We ran r2SCAN+rVV10 on Ta2Mo in I4/mmm and found that its second-largest principal plasma energy ħω_p as a fraction of the largest is 1, its solar absorption efficiency of a flat surface is 36 %, its visible light transmission (VLT) at 10 nm film thickness is 21 %, its plasmonic figure of merit −ε′/ε″ at 633 nm is 0.00, its optical reflectivity at a wavelength of 633 nm is 55 % and its difference in %R between polarizations (λ = 633 nm) is 1 points.